r2SCAN meta-GGA run on orthorhombic silver aluminate, -3.6% biaxial strain in the (001) plane, other dimensions held finished: average nearest-neighbor distance = 1.870 Å, shortest O–X distance (X in the first shell) = 1.731 Å, maximum first-shell O–neighbour separation r_max = 1.738 Å
r2SCAN meta-GGA run on Hf2AlC (space group R-3m), on the lattice of Hf2GaC finished: average nearest-neighbor distance = 2.425 Å, mean distance between the aluminum site and the 12 closest atoms = 3.102 Å
r2SCAN meta-GGA run on hexagonal Hf3N6V2Zr (space group P-6m2), on the lattice of Hf3ZrNb2N6 finished: average nearest-neighbor distance = 2.229 Å, mean distance between the vanadium site and the 6 closest atoms = 2.187 Å
r2SCAN meta-GGA run on tetragonal C5GeSi4 (space group I-4m2), on the lattice of SnSi4C5 finished: average nearest-neighbor distance = 1.938 Å, mean distance between the germanium site and the 4 closest atoms = 1.998 Å